First-principles data

optB88-vdW gives the (110) surface of CaZnSn (F-43m) (4.7 Å film) (remark: doubtful: it includes the strain energy of another functional's geometry) a γ<sub>surf</sub> of 0.83 J/m^2. BEEF-vdW predicts that the (1 0 0) Co<sub>3</sub>Ta surface (I4/mmm) (5.4 Å film) (remark: doubtful: it includes the strain energy of another functional's geometry) has a γ<sub>surf</sub> of 2.86 J/m^2. MACE-MPA-0 (machine-learned potential) predicts that the (11-20) Ga<sub>2</sub>InRhSc<sub>4</sub> surface (R-3m) (4.7 Å film) has a γ<sub>surf</sub> of 0.93 J/m^2. GGA-PBEsol predicts that the (0 1 0) R-Nb<sub>2</sub>O<sub>5</sub> surface (3.8 Å film) has a γ<sub>surf</sub> of 0.59 J/m^2. r²SCAN predicts that the (1 1 0) V<sub>2</sub>Y<sub>2</sub>O<sub>7</sub> surface (C2/m) (16.0 Å film) has a γ<sub>surf</sub> of 1.01 J/m^2. vdW-DF-cx gives the (0 0 1) Pt<sub>3</sub>Ti<sub>2</sub> surface (Cmcm) (6.9 Å film) (remark: doubtful: it includes the strain energy of another functional's geometry) a γ<sub>surf</sub> of 2.06 J/m^2. GGA-PBEsol predicts that the (1 0 0) NbTaTi<sub>2</sub>N<sub>4</sub> surface (I4/mmm) (6.5 Å film) has a γ<sub>surf</sub> of 1.54 J/m^2. LDA gives the (1 1 0) SnTe<sub>2</sub> surface (Pa-3) (7.9 Å film) (remark: doubtful: it includes the strain energy of another functional's geometry) a γ<sub>surf</sub> of 0.37 J/m^2. r²SCAN predicts that the (1 1 0) Cu<sub>2</sub>YMg surface (Fm-3m) (9.3 Å film) has a γ<sub>surf</sub> of 1.13 J/m^2. GGA-PBEsol predicts that the (1 1 1) L12 Al<sub>3</sub>Dy surface (4.9 Å film) has a γ<sub>surf</sub> of 1.38 J/m^2. r2SCAN+SOC gives the (0 0 1) Pt<sub>8</sub>Nb surface (I4/mmm) (3.9 Å film) (remark: doubtful: it includes the strain energy of another functional's geometry) a γ<sub>surf</sub> of 2.23 J/m^2. r²SCAN gives the (101) surface of Nb4VGa3 (I4/mcm) (11.1 Å film) a γ<sub>surf</sub> of 2.34 J/m^2. MS0 predicts that the (1 0 1) Rb<sub>4</sub>SSe surface (P4/mmm) (9.0 Å film) (remark: doubtful: it includes the strain energy of another functional's geometry) has a γ<sub>surf</sub> of 0.16 J/m^2. WC gives the (10-10) Ga<sub>2</sub>NiBa surface (R-3m) (6.0 Å film) (remark: doubtful: it includes the strain energy of another functional's geometry) a γ<sub>surf</sub> of 1.18 J/m^2. HSE gives the (1 1 0) RhIrW<sub>2</sub> surface (P4/mmm) (3.9 Å film) (remark: doubtful: it includes the strain energy of another functional's geometry) a γ<sub>surf</sub> of 3.36 J/m^2. SG4 predicts that the (1 1 0) HgCu<sub>2</sub>GeS<sub>2</sub>Te<sub>2</sub> surface (Fmm2) (14.5 Å film) (remark: doubtful: it includes the strain energy of another functional's geometry) has a γ<sub>surf</sub> of 0.37 J/m^2.